## MgCdZn3S5 in R3m, -1% biaxial strain in the (0001) plane
DFT (PBEsol) results
remark: without LO-TO splitting
highest-frequency Γ mode without LO–TO splitting: 398 cm⁻¹

## Na2ThBr6 in P-31m
rVV10 results
formation energy from the elements: -1.94 eV/atom